First-principles data

[DFT (PBEsol)] Sn2GeN4 (P21/m): longitudinal wave velocity of the polycrystalline aggregate = 5.768 km/s, shear sound speed (polycrystalline) = 2.675 km/s, θD from elastic constants = 362.4 K
[DFT (PBE)] (010) GeSi2N4 surface (P21/m), thickness t = 6.0 Å: electron affinity (EA) = 4.7 eV